With r²SCAN+rVV10, we obtain for a polar o-phase (Pca21) ZrO2 (100) film with 12 layers of metal ions and vacuum on both sides (polar axis c, bare) (remark: not checked against measurements) a mean effective coordination number CN_eff for cation plane 1 from the top surface and its counterpart from the bottom surface of 4.8, a mean effective coordination number CN_eff for cation plane 2 from the top surface and its counterpart from the bottom surface of 6.1, a mean effective coordination number CN_eff for cation plane 3 from the top surface and its counterpart from the bottom surface of 6.6, a mean effective coordination number CN_eff for cation plane 4 from the top surface and its counterpart from the bottom surface of 6.7, a mean effective coordination number CN_eff for cation plane 5 from the top surface and its counterpart from the bottom surface of 6.7 and a mean effective coordination number CN_eff for cation plane 6 from the top surface and its counterpart from the bottom surface of 6.7. Calculations on the gas-phase reaction AlCl2(NHiPr) → AlCl2 + NHiPr with CCSD(T)//PBE0-D3(BJ) (remark: not checked against measurements) yield an enthalpy of bond dissociation at 298 K of 425.3 kJ mol⁻¹. With PBEsol ΔSCF on r²SCAN+rVV10 geometries, we obtain for a C atom (bonded to O and 2 C) of intact adsorbed hexafluoroacetylacetone (enol) on clean C54-TiSi2(001) (coverage 0.64 per nm²) (remark: its lab check passed, but had no case like this; the thin slab distorts; the surface is metastable, as it has a lower form) an E_B(C 1s) (E_F = 0, calibrated to one experimental line) of 286.37 eV. With transition-state theory on ωB97M-V//r²SCAN+rVV10, we obtain for tricarbonyl(1,3-cyclohexadiene)ruthenium adsorbed on a full inhibitor layer of (dimethylamino)trimethylsilane (bound by SiMe3(NMe2) + H* → SiC3H9* + C2H7N; 2.8 per nm²) on amorphous SiO2 with 4.1 OH per nm² (1.45 nm² cell) (remark: not checked against measurements; one patch of a glass that a learned potential made; the slab has a lower form; with estimated vibrations) a log10 k_des (k_des in s⁻¹) for desorption of the intact molecule at 150 °C of 11.8 and a log10 k_des (k_des in s⁻¹) for desorption of the intact molecule at 250 °C of 13.0.